DFT results

unpassivated TiN(100) surface, reaction SiH2I2 → SiH2I* + I* (dissociative adsorption), A = 1.16 nm² per surface cell
functional: r2SCAN+rVV10
remark: its electronic state is in doubt
Bader charge of the reacting Ti atom at the transition state: 1.87 e
Bader charge of the reacting Si atom at the transition state: 1.38 e
Bader charge of the reacting I atom at the transition state: -0.60 e